DFT results

Compound; System; Functional; Result
ligand-exchange pathway from Ga(CH3)2F + Al(CH3)3 to Ga(CH3)3 + Al(CH3)2F in the gas phase; -; ωB97X-D3(BJ); "r_Ga–C (new bond in product 1) 1.97 Å; Ga-C Mayer BO (bond formed, product 1) 1.03; Hirshfeld stockholder charge on the first product's gallium atom 0.52 e; r(Al–F) for the bond formed in the second product 1.67 Å; Al-F Mayer BO (bond formed, product 2) 1.06; Hirshfeld charge on Al in the second product 0.65 e"
transition state for gas-phase ligand exchange between GaH2(C2H5) and SiH4 to give GaH3 and SiH3CH2CH3; singlet path; ωB97X-D3(BJ); "Ga···C separation in the bond undergoing cleavage 2.15 Å; Mayer bond order (MBO) of the Ga–C bond being broken 0.52; Si···H separation in the bond undergoing cleavage 1.73 Å; Mayer bond order (MBO) of the Si–H bond being broken 0.41; r_Ga–H (forming bond) 1.66 Å; Mayer bond order between the bond-forming Ga and H atoms 0.49"
reaction of Ga(CH3)2Cl with HCl to form Ga(CH3)Cl2 and CH4 in the gas phase; -; ωB97X-D3(BJ); "d(Ga-C) for the reacting bond of reactant 1 1.95 Å; Ga–C Mayer bond order in the first reactant (reacting bond) 1.07; Hirshfeld partial charge on the Ga atom of the first reactant 0.53 e; bond distance d(H–Cl) (reactant 2, reacting bond) 1.28 Å; H–Cl Mayer bond order in the second reactant (reacting bond) 0.99"